Task: estimate the PBEsol result for MgGaAlSeS2Te (P1, no. 1).
Answer: calculated band gap 2.03 eV

Q: What does r2SCAN+rVV10 give for Sc substituting for Te (3-fold site) in GeAs2Te4 (R-3m) (1 in 16)?
A: The lattice constant a is 4.072 Å, the lattice constant c is 39.70 Å, the mean distance from the doped site to its 3 nearest neighbours is 2.913 Å and the change in volume per atom is -2.194 %.

Q: What does HSE06 give for the (0 1 0) face of HfZrCu3 (Cmcm, no. 63) (film 12.6 angstroms in thickness)?
A: The calculated band gap is 0.00 eV.

Q: What does r²SCAN give for Sb at the Pd position in B2 PdIn (sublattice concentration 1/16)?
A: The lattice constant a is 3.301 Å, the mean distance from the doped site to its 8 nearest neighbours is 3.012 Å and the change in volume per atom is 3.151 %.

Q: What does HSE06 give for Ba2NiO4 (I4/mmm, no. 139)?
A: The calculated band gap is 0.00 eV.

Q: What does r2SCAN+SOC give for the (1 1 0) face of RhPd5 (P4/mmm, no. 123) (film 7.7 angstroms in thickness) (remark: doubtful: it includes the strain energy of another functional's geometry)?
A: The surface energy is 1.88 J/m2.

Task: estimate the PBEsol+SOC result for Se at the Al position in delafossite copper aluminum oxide (R-3m, no. 166) (sublattice concentration 1/7).
Answer: net spin moment of the cell 0.981 μB, largest spin moment on one atom 0.386 μB and largest orbital moment on one atom, in size 0.004 μB

Task: estimate the r²SCAN result for neutral He in an interstitial position in Cd2Sn2AsSb3 (C2, no. 5) (32 atoms/cell).
Answer: largest shift of a host atom 0.082 Å

Task: estimate the HISS result for TiPt4Au4 (Cm).
Answer: density of states within about 0.4 eV of the Fermi level 0.242 states/eV per atom

Task: estimate the mBEEF result for the (101) surface of MnIr2Al3 (P4/mmm) (11.2 Å film) (remark: doubtful: it includes the strain energy of another functional's geometry).
Answer: surface energy 2.52 J/m2

Q: What does HISS give for Ba6Os2N6O (R-3, no. 148) (remark: doubtful: the cell isn't fully relaxed)?
A: The volume is 21.5 Å³/atom.

Task: estimate the LDA result for a two-dimensional (2D) nanosheet of HfZrS3Se (C2/m, no. 12) (N = 2 layers).
Answer: calculated smallest direct gap 0.673 eV

Q: What does r²SCAN give for N at the O position (4-fold site) in CaBi2SnO6 (R3, no. 146) (sublattice concentration 1/18) (remark: doubtful: the cells may differ in a second way, such as a distortion that only some of them made, so their differences needn't come from the stated change)?
A: The lattice constant c is 14.93 Å, the mean distance from the doped site to its 4 nearest neighbours is 2.332 Å and the change in volume per atom is 1.788 %.

Q: What does BEEF-vdW give for the (10-10) face of MgY3N (R-3c, no. 167) (film 7.9 angstroms in thickness) (remark: doubtful: it includes the strain energy of another functional's geometry)?
A: The surface energy is 1.23 J/m2.

Q: What does HSE06 give for a neutral N interstitial in Sr3MnN3 (Cmcm) (28-atom cell)?
A: The calculated widest gap near the Fermi level is 1.298 eV, the calculated gap between filled and empty levels is 1.298 eV, the net spin moment of the cell is 1 μB and the largest spin moment on one atom is 1.869 μB.

Q: What does HSE06 give for Sb at the Ge position (site 3 of 4) in Ge5Si3 (Amm2, no. 38) (sublattice concentration 1/20)?
A: The calculated widest gap near the Fermi level is 0.740 eV and the calculated gap between filled and empty levels is 0.000 eV.

Q: What does TASK give for the (0 1 0) face of ScInN2 (Pmc2_1, no. 26) (film 12.2 angstroms in thickness)?
A: The calculated smallest direct gap is 2.580 eV.

Task: estimate the LDA result for RuFeP4 (P2/m, no. 10).
Answer: calculated smallest direct gap 0.437 eV

Q: What does vdW-DF-cx give for a (10-11)-oriented slab of CoPt4 (~7 Å thick ({733} of the parent cubic lattice))?
A: The magnetic moment is 0.54 μB/atom.

Q: What does SG4 give for the (0001) face of Sc2Ni6Si (P-3m1, no. 164) (film 15.9 angstroms in thickness)?
A: The work function is 4.55 eV.

Task: estimate the r²SCAN result for a neutral Y vacancy in Ca5Y3S8 (R-3m) (32-atom cell).
Answer: mean outward shift of the defect site's first shell of neighbours 0.071 Å and largest shift of a host atom 0.092 Å

Task: estimate the AM05 result for the (1 0 0) face of Pd3InSn2 (Cmcm, no. 63) (film 12.2 angstroms in thickness).
Answer: calculated band gap 0.00 eV

Q: What does HSE06 give for the (11-20) surface of RbCdIrCl6 (P312) (13.0 Å film)?
A: The calculated smallest direct gap is 2.536 eV.

Task: estimate the HSE06 result for a two-dimensional (2D) nanosheet of Hf4ZrS4Se6.
Answer: calculated widest gap near the Fermi level 1.475 eV and calculated gap between filled and empty levels 1.475 eV

Q: What does PBEsol give for Cd at the Mn position in Mn2FeGe (P4/mmm, no. 123) (sublattice concentration 1/16)?
A: The density of states within about 0.4 eV of the Fermi level is 0.759 states/eV per atom, the spin polarisation near the Fermi level is 5.22 %, the net spin moment of the cell is 45.63 μB and the largest spin moment on one atom is 2.294 μB.

Task: estimate the AM05 result for a neutral Ge vacancy (site 3 of 4) in Y3Mn2Ge7 (P2/m) (24-atom cell, from the pure elements) (remark: doubtful: it includes the strain energy of another functional's geometry).
Answer: formation energy 2.15 eV

Task: estimate the r2SCAN+D3(BJ) result for P at the Se position (site 6 of 6) in TaW3Se6Te2 (P3m1, no. 156) (sublattice concentration 1/18).
Answer: lattice constant a 3.391 Å, lattice constant c 26.38 Å, mean distance from the doped site to its 3 nearest neighbours 2.418 Å and change in volume per atom -0.838 %

Task: estimate the rVV10 result for In2Bi2Te5 (P-3m1, no. 164) (remark: doubtful).
Answer: density of states within about 0.4 eV of the Fermi level 0.410 states/eV per atom

Q: What does HSE06 give for Hg at the In position (next to 3 In and 6 La) in La3Co2In4 (P3, no. 143) (sublattice concentration 1/12) (remark: doubtful: it includes the strain energy of another functional's geometry)?
A: The substitution energy is -0.18 eV.

Q: What does PBEsol give for neutral antisite Se on the C sublattice in La4CSe3 (P2/c, no. 13) (32-atom supercell, referenced to the pure elements)?
A: The formation energy is -3.86 eV.

Q: What does r²SCAN give for a neutral missing Cu atom in Ru2NiCu (P4/mmm, no. 123) (36 atoms/cell)?
A: The density of states within about 0.4 eV of the Fermi level is 1.181 states/eV per atom.

Q: What does MS0 give for Sc3Ti3FeBi2 (P-62m, no. 189)?
A: The magnetic moment is 0.33 μB/atom.